Calculated properties

## KAgO2 (No. 47), neutral potassium vacancy (V_K), calculated in a cell of 32 atoms
AM05 results
theoretical widest band gap in the vicinity of the Fermi level: 0.700 eV
theoretical energy separation between the highest filled and lowest empty states: 0.000 eV

## Cd2Zn2S3Se (No. 3), neutral selenium vacancy (V_Se), calculated in a cell of 32 atoms
DD-RSH-CAM results
remark: doubtful: the k-mesh, or the interpolation on it, may be too coarse
theoretical widest band gap in the vicinity of the Fermi level: 2.760 eV
theoretical energy separation between the highest filled and lowest empty states: 2.760 eV

## InGaAl2P4 (I-42m)
r2SCAN+D3(BJ)-ATM results
theoretical widest band gap in the vicinity of the Fermi level: 1.933 eV
theoretical energy separation between the highest filled and lowest empty states: 1.933 eV

## TiSi7C8 (Cm)
r2SCAN+rVV10 results
theoretical widest band gap in the vicinity of the Fermi level: 1.874 eV
theoretical energy separation between the highest filled and lowest empty states: 1.874 eV